DFT results

Task: estimate the r²SCAN result for a substrate-free layer, 1.12 nm thick, parallel to the (110) plane of W (Im-3m) (5 atomic planes, ordered array of 7 F adatoms per nm² on the upper surface, at 300 K, current flow in the [1-1-1] direction) (remark: not checked against measurements).
Answer: Sharvin conductance per width GSh/W at a Fermi-level offset of -0.2 eV 13.2 G₀/nm, Sharvin conductance per width GSh/W at a Fermi-level offset of -0.1 eV 13.0 G₀/nm, Sharvin conductance per width GSh/W at a Fermi-level offset of +0.1 eV 14.3 G₀/nm and Sharvin conductance per width GSh/W at a Fermi-level offset of +0.2 eV 14.7 G₀/nm

Task: estimate the r²SCAN result for a free-standing 2.25 nm thick (010) film of TiSi2 (Cmcm) (16 atomic layers, both faces Si-terminated and cut 1.99 Å above the next Ti layer, 300 K, current along [001]) (remark: not checked against measurements).
Answer: ballistic conductance per unit width 13.7 G₀/nm, ballistic conductance normalised to cross-sectional area 0.470 ×10¹⁵ S/m², bulk-normalized ballistic conductance per area 1.25 and conductivity ratio σ/σ_bulk assuming equal, constant relaxation times 1.16

Task: estimate the PBEsol on rescaled r2SCAN geometries result for a free-standing 0.5 nm thick (100) film of AuAl2 (Fm-3m) (3 atomic layers, both faces Al-terminated, 300 K, current along [011]) (remark: not checked against measurements).
Answer: ballistic conductance per unit width 7.18 G₀/nm, ballistic conductance normalised to cross-sectional area 1.11 ×10¹⁵ S/m², bulk-normalized ballistic conductance per area 1.55 and conductivity ratio σ/σ_bulk assuming equal, constant relaxation times 1.26

Q: What does r²SCAN give for a substrate-free layer, 0.67 nm thick, parallel to the (0001) plane of Re (P6_3/mmc) (3 atomic layers thick, [1-100] transport direction, T = 300 K) (remark: not checked against measurements)?
A: The Sharvin conductance per width GSh/W at a Fermi-level offset of -0.2 eV is 13.8 G₀/nm, the Sharvin conductance per width GSh/W at a Fermi-level offset of -0.1 eV is 14.8 G₀/nm, the Sharvin conductance per width GSh/W at a Fermi-level offset of +0.1 eV is 14.4 G₀/nm and the Sharvin conductance per width GSh/W at a Fermi-level offset of +0.2 eV is 13.0 G₀/nm.

Q: What does PBEsol on rescaled r2SCAN geometries give for a free-standing 0.36 nm thick (101) film of Ru2Al3 (I4/mmm) (6 atomic layers, both faces Al-terminated and cut 0.58 Å above the next Al layer, 300 K, current along [010]) (remark: not checked against measurements; partly reconstructed from the ideal cut)?
A: The Sharvin conductance per width GSh/W at a Fermi-level offset of -0.2 eV is 3.53 G₀/nm, the Sharvin conductance per width GSh/W at a Fermi-level offset of -0.1 eV is 3.34 G₀/nm, the Sharvin conductance per width GSh/W at a Fermi-level offset of +0.1 eV is 2.75 G₀/nm and the Sharvin conductance per width GSh/W at a Fermi-level offset of +0.2 eV is 2.64 G₀/nm.

Q: What does r²SCAN give for a substrate-free layer, 0.51 nm thick, parallel to the (100) plane of ScAl (Pm-3m) (3-atomic-layer slab, Al termination on both surfaces, 300 K, current ∥ [010]) (remark: not checked against measurements; another spin state competes)?
A: The Sharvin conductance per width GSh/W at a Fermi-level offset of -0.2 eV is 5.37 G₀/nm, the Sharvin conductance per width GSh/W at a Fermi-level offset of -0.1 eV is 4.83 G₀/nm, the Sharvin conductance per width GSh/W at a Fermi-level offset of +0.1 eV is 3.73 G₀/nm and the Sharvin conductance per width GSh/W at a Fermi-level offset of +0.2 eV is 3.21 G₀/nm.

Task: estimate the RPBE on rescaled r2SCAN geometries result for a substrate-free layer, 1.91 nm thick, parallel to the (110) plane of ZrSi2 (Cmcm) (32-layer slab, Si-terminated on both sides, outermost Si–Si interlayer spacing 0.37 Å before relaxation, transport along [001] at 300 K) (remark: not checked against measurements).
Answer: ballistic conductance per unit width 5.59 G₀/nm, ballistic conductance normalised to cross-sectional area 0.226 ×10¹⁵ S/m², bulk-normalized ballistic conductance per area 0.592 and conductivity ratio σ/σ_bulk assuming equal, constant relaxation times 0.316

Task: estimate the RPBE on rescaled r2SCAN geometries result for a substrate-free layer, 3.01 nm thick, parallel to the (0001) plane of Ti (P6_3/mmc) (13 atomic layers thick, [11-20] transport direction, T = 300 K) (remark: not checked against measurements; functionals differ widely on its moments).
Answer: Sharvin conductance per width GSh/W at a Fermi-level offset of -0.2 eV 22.5 G₀/nm, Sharvin conductance per width GSh/W at a Fermi-level offset of -0.1 eV 21.8 G₀/nm, Sharvin conductance per width GSh/W at a Fermi-level offset of +0.1 eV 29.8 G₀/nm and Sharvin conductance per width GSh/W at a Fermi-level offset of +0.2 eV 39.8 G₀/nm